Calculated properties

| crystal | symmetry | system | theory | remark | result |
|---|---|---|---|---|---|
| hydroxylated bixbyite In2O3(111), with 3.4 bridging OH per nm² | - | Cl atom (bonded to In of the surface) of reacted HfCl4 (split into Cl3Hf (on In and O) and Cl (on In)), coverage 0.56 per nm² | PBEsol ΔSCF on r2SCAN+rVV10 geometries | its lab check passed, but had no case like this; other products may be lower | Cl 2p3/2 BE (vs. E_vac of the adsorbate-free surface, one-point calibration to experiment) 202.10 eV |
| Li/Ta co-doped rocksalt GaN with 16.7% Li and 16.7% Ta on the cation sites | - | relaxed lattice parameters and positions (zero stress), one Ga₃₂Li₈Ta₈N₄₈ SQS, no configurational averaging | LDA | the same calculation in r2SCAN+rVV10 missed its lab check | energy relative to the wurtzite phase 234.6 meV per formula unit |
| SiO2 on Si0.5Ge0.5(001) strained to Si | - | O vacancy (charge 0; 3.0 Å into the amorphous SiO2 from the interface; nearest its centre are Si at 1.3 Å, Si at 1.4 Å and O at 2.4 Å) in a stack | PBEsol on HSE06 geometries | atoms' shifts narrowly missed their lab check; one small model of the interface; the alloy is an ordered stand-in | defect-induced initial-state O 1s core-level shift for one atom 3.4 Å from the defect center 0.02 eV; defect-induced initial-state Si 2p core-level shift for one atom 3.6 Å from the defect center -0.01 eV; average initial-state O 1s BE shift due to the defect for 2 atoms 3.6 Å from its center -0.03 eV; defect-induced initial-state Si 2p core-level shift for one atom 3.7 Å from the defect center 0.04 eV; defect-induced Si 2p XPS binding energy shift in the initial-state approximation for the one atom of the lower-valued of 2 types located 3.9 Å from the center of the defect 0.01 eV; defect-induced Si 2p core-level binding energy shift (initial-state approximation, single atom at 3.9 Å from the defect centre, higher-valued of 2 groups there) 0.08 eV |
| magnesia | Fm3̄m | substitutional Cr impurity at the Mg site (CrMg), charge 0, spin 2, about D4h symmetry, nucleus: O with 5 Mg at 2.05 to 2.11 Å and 1 Cr at 2.17 Å, 2.17 Å from the atom with the most spin, mean of 4 alike | HSE06 | - | l = 1 component of the spin population in the atom's PAW sphere 0.022 electrons |